First-principles data

| Formula | Case | Functional | Remark | Ferroelectric switching barrier [meV per formula unit] |
|---|---|---|---|---|
| wurtzite-phase AlN | (0001) epitaxial film, biaxial strain of -2%, spatially uniform P reversal passing through hexagonal BN-like layers | r2SCAN+rVV10 | not checked against measurements | 609.6 |